Computed values

Crystal  Space group  System  Functional  Result
orthorhombic TaNb3CN  Imm2  -  r2SCAN+SOC  density of states within about 0.2 eV of the Fermi level 0.727 states/eV per atom
tetragonal Y2RuAgC  P4/mmm  -  HISS  density of states within about 0.2 eV of the Fermi level 0.366 states/eV per atom
BaRh2GaAs  I4mm  +0.5% biaxial strain in the (100) plane  DFT (PBEsol)  density of states within about 0.2 eV of the Fermi level 0.300 states/eV per atom; energy relative to the unstrained cell 0.369 meV/atom; mean in-plane stress, positive in tension 0.589 GPa
tetragonal NbW4  I4/m  -  HISS  density of states within about 0.2 eV of the Fermi level 0.284 states/eV per atom
rhombohedral Ir2NiAg2  R-3m  -  optB88-vdW  density of states within about 0.2 eV of the Fermi level 0.946 states/eV per atom; spin polarisation near the Fermi level -11.47 %; largest spin moment on one atom 0.213 μB
Heusler TiRu2Al  -  -  mBEEF  density of states within about 0.2 eV of the Fermi level 0.863 states/eV per atom; mean Fermi velocity 3.445 10⁵ m/s
Zr2BTe  P63/mmc  -  HSE06 hybrid DFT  density of states within about 0.2 eV of the Fermi level 0.403 states/eV per atom
trigonal GaAl3N2As2  P3m1  on the lattice of GaAl3N2P2  vdW-DF-cx  density of states within about 0.2 eV of the Fermi level 0.075 states/eV per atom
tetragonal Ti4VC4  I4/m  on the lattice of Ti4HfC4  r2SCAN meta-GGA  density of states within about 0.2 eV of the Fermi level 0.528 states/eV per atom
tetragonal TiNb2Ga  P4/mmm  -  r2SCAN-L  density of states within about 0.2 eV of the Fermi level 0.993 states/eV per atom
Ti2TaC2  C2/c  -  r2SCAN meta-GGA  density of states within about 0.2 eV of the Fermi level 0.428 states/eV per atom
tetragonal Fe2Co3Pt  P4mm  -  GAM  density of states within about 0.2 eV of the Fermi level 0.902 states/eV per atom; spin polarisation near the Fermi level -70.61 %; largest spin moment on one atom 3.053 μB